At the r2SCAN+rVV10 on rescaled r2SCAN geometries level, one P atom captured by the Ru monovacancy in RuAl (ruthenium aluminide) (Pm3̄m, #221) (7 Ru and 4 Al neighbouring P, after migration of one Al from its own sublattice to that of Ru) (remark: not checked against measurements) shows an Eb of interstitial P to the vacancy (no ZPE, Eb > 0 for attraction) of 5.01 eV and a P–vacancy binding energy (relative to interstitial P, positive for attraction, with r2SCAN ZPE correction) of 5.05 eV. According to r2SCAN+rVV10, a free-standing (101) film of 8 cation layers cut from polar orthorhombic (Pca21) HfO2 (polar axis c, with 1 × (3 O replaced by 2 N) on each face per 36 Å² cell, faces named by its polarization as cut) (remark: not checked against measurements; the film left that phase as it relaxed, and what it became depends on the search) has a percentage change from bulk in the separation of cation layers 1 and 2 (labelled from the positively polarised face) of -18.6 %, a percentage change from bulk in the separation of cation layers 2 and 3 (labelled from the positively polarised face) of 6.3 %, a percentage change from bulk in the separation of cation layers 3 and 4 (labelled from the positively polarised face) of 6.7 %, a percentage change from bulk in the separation of cation layers 4 and 5 (labelled from the positively polarised face) of 6.3 %, a percentage change from bulk in the separation of cation layers 5 and 6 (labelled from the positively polarised face) of 6.6 % and a percentage change from bulk in the separation of cation layers 6 and 7 (labelled from the positively polarised face) of 6.3 %.